Computed values

formula, space group, method, remark, energy of formation [eV per atom]
SrCaZnBi2, "Cmc21, no. 36", r2SCAN, -, -0.84
B6C, "R-3m, no. 166", SCAN, doubtful: it includes the strain energy of another functional's geometry, -0.06
bismuth pyrostannate, "C2/m, no. 12", PBEsol, -, -1.37
CsAgPtF6, "P312, no. 149", PET-MAD-S 1.6+D3(BJ) (machine-learned potential), -, -1.89
KAgZrF6, P312, SevenNet-0+D3(BJ) (machine-learned potential), -, -2.89
YInSe3, "R3c, no. 161", SevenNet-0 (machine-learned potential), -, -1.14
Zr2AuAl2, "P4/mbm, no. 127", LDA, doubtful: it includes the strain energy of another functional's geometry, -0.61
Na4LiInO4, "C2, no. 5", GAM, doubtful: it includes the strain energy of another functional's geometry, -1.17
CaMgAu2Sn, "I-4m2, no. 119", TPSS, doubtful: it includes the strain energy of another functional's geometry, -0.54
CdHg2Te3, I-4m2, PET-MAD-S 1.6 (machine-learned potential), -, -0.34
Ga6AlAsSb6, "Imm2, no. 44", LDA, doubtful: it includes the strain energy of another functional's geometry, -0.15
Sr2CN2I2, "C2/m, no. 12", r2SCAN, -, -1.51
AsSe2S3F, P1, r2SCAN+D3(BJ), -, -0.40
CsK4H5, "C2/m, no. 12", MACE-MPA-0 (machine-learned potential), -, -0.24
CuIn2BiSe2, "I-4m2, no. 119", HSE06, -, -0.34
β-SrHN, -, r2SCAN+D3(BJ), -, -0.88